DFT results

loss of one H atom from adsorbed Ir(CH2CHCH2)(CO)3 to the Ir(211) surface, leaving Ir(CH2CHCH)(CO)3* and H*, at a CO precoverage of 7.7 per nm², supercell area of 1.82 nm²
functional: r²SCAN+rVV10//rev-vdW-DF2
remark: the same calculation in rev-vdW-DF2 missed its lab check on clean surfaces' barriers; only an estimate, as no saddle converged; it binds differently on the clean surface
transition-state energy relative to that on the clean surface, both referenced to the gas phase: 1.51 eV

the reaction Ru(C2H5)Cp(CO)2* → Ru(C2H5)Cp(CO)* + CO* on Ru(10-15) precovered with 8.9 CO per nm², 1.69 nm² cell
functional: optB88-vdW//rev-vdW-DF2
remark: the same calculation in rev-vdW-DF2 missed its lab check on clean surfaces' barriers; it binds differently on the clean surface
transition-state energy relative to that on the clean surface, both referenced to the gas phase: 1.71 eV